r2SCAN with half a core hole predicts that an O atom (neighbours Zn at 1.94 Å (which has 3 O), Zn at 2.06 Å (3 O), In at 2.20 Å (5 O), In at 2.21 Å (5 O); 2.78 Å from the defect) at an O vacancy (charge +2; the missing O was bonded to 1 In and 3 Zn; nearest metals In at 2.0 Å, Zn at 2.0 Å, Zn at 2.3 Å, Zn at 3.1 Å and Zn at 3.2 Å) in amorphous InGaZnO4 of low density (4.75 g/cm³) (1 eV broadening, energy scale calibrated to ZnO's measured peak) (remark: not checked against measurements; a learned potential made the glass) has a peak cross-section of the O K-edge absorption (1st of 3 peaks) of 1.14 Mb, a peak cross-section of the O K-edge absorption (2nd of 3 peaks) of 1.13 Mb and a peak cross-section of the O K-edge absorption (3rd of 3 peaks) of 0.50 Mb.